DFT results

TbRu2GeC (space group Cmcm, No. 63) / DFT (PBEsol) / DOS near E_F (about ±0.2 eV) 1.909 states/eV per atom / electron spin polarization in an energy window around E_F -73.44 % / largest single-site spin moment (m_max) 5.875 μ_B
MgAu2In (space group Fm-3m) / DFT (r2SCAN) / DOS near E_F (about ±0.2 eV) 0.254 states/eV per atom / average electron speed at the Fermi level 14.10 10⁵ m/s
Ta2WB6 (space group R-3m), +2% uniaxial strain along [11-20], other dimensions held / DFT (r2SCAN) / DOS near E_F (about ±0.2 eV) 0.357 states/eV per atom / E(ε) − E(0) 6.642 meV atom⁻¹ / uniaxial stress (tension positive) 11.63 GPa
InBiO2 (space group C2/c, No. 15) / DFT (PBEsol) / DOS near E_F (about ±0.2 eV) 0.141 states/eV per atom